With r²SCAN+U, we obtain for rhombohedral lanthanum cobaltate a ρ of 7.32 g/cm3 and a signed distance to the hull of all other phases (positive above) of -27 meV atom⁻¹. As measured, it has a density of 7280 kg/m³, or 7.28 g/cm³ (298 K, from lattice constants).

With r2SCAN meta-GGA, we obtain for Y2Ni3Rh (R-3m) a ρ of 8.05 g/cm3, a signed distance to the hull of all other phases (positive above) of 36 meV atom⁻¹, a cohesive energy of 5.09 eV atom⁻¹ and an electronic DOS g(EF) of 0.98 per eV per atom.